MACE-MPA-0 (machine-learned potential) run on La2O (P4/mmm) finished: volume per atom = 22.6 Å^3/atom
r2SCAN run on W2Mo5C7 (P-6m2), Si_C (site 2 of 4), with 14.3% silicon finished: electronic DOS in a window of about ±0.4 eV centered on the Fermi energy = 0.307 states/eV per atom